Calculated properties

At the r2SCAN+SOC level, the CuPtZr<sub>4</sub>(1 1 0) surface (#123) (thickness t = 4.6 Å) shows a density of states within about 0.2 eV of the Fermi energy of 1.131 states/eV per atom.